transition-state theory on r2SCAN+rVV10 (no better than guessing on published processes) predicts that the initial uptake of MoO2Cl2 after the inhibitor (dimethylamino)trimethylsilane (100 Pa; a full layer wherever it stays) on bare Mo(110) versus bare amorphous Al2O3 (precursor gas at 10 Pa) (remark: this method missed its lab check on sticking probabilities; first steps on ideal surfaces, not a film's selectivity; one patch of a glass that a learned potential made; the limits are for a further step that takes 1 s or no time; this approach missed its lab check on selectivity; uptake on Mo(110) may be too high) has a lower limit of log10 of the uptake rate on Mo(110) over that on bare Al2O3 (250 °C) of 0.0, a lower limit of log10 of the uptake rate on Mo(110) over that on bare Al2O3 (400 °C) of 2.9, a upper limit of log10 of the uptake rate on Mo(110) over that on bare Al2O3 (250 °C) of 7.0 and a upper limit of log10 of the uptake rate on Mo(110) over that on bare Al2O3 (400 °C) of 9.7.